Simulation summary

- α-cristobalite SiO2(101) slab bearing 4.9 single silanols (≡Si-OH) per square nanometer of surface, band of the O-H stretch of OH bonded to Hf and Si (one mode per cell) at the reacting site after the step Hf-O-H* + Ti(OMe)4 → Hf-O-Ti(OMe)3* + MeOH (earlier: HfCl4 binds at O-H and loses Cl as HCl, then H2O replaces the grafted group's Cl with OH, releasing HCl (three times)), supercell cross-section 1.6 nm²: PBEsol (remark: such values missed their lab check in r2SCAN+rVV10; the product may have lower forms) band position (harmonic approximation) 3602 cm^-1